DFT results

When Hf on Al's site next to Si on Al's site in wurtzite AlN (P63mc) (charge -1, spin 1/2, about Cs symmetry, nucleus: Al with 4 N at 1.88 to 1.90 Å, 5.5 Å from the atom with the most spin, mean of 2 alike) is calculated with DD-PBE0 on HSE06 geometries (remark: the isotropic part lacks core polarization), the isotropic hyperfine parameter a for ²⁷Al is 6.72 MHz and the axial part b of the aluminum-27 hyperfine interaction (A∥ = A_iso + 2b) is 0.44 MHz.

We ran DD-PBE0 on HSE06 geometries on nickel in an interstitial position in alpha-Al2O3 (#167) (charge +3, spin 1/2, about Ci symmetry, nucleus: Al with 6 O at 1.80 to 1.98 Å and 1 Ni at 2.28 Å, 2.28 Å from the atom with the most spin, mean of 2 alike) (remark: the isotropic part lacks core polarization) and found that its isotropic hyperfine parameter a for ²⁷Al is -3.92 MHz and its axial part b of the aluminum-27 hyperfine interaction (A∥ = A_iso + 2b) is 1.20 MHz.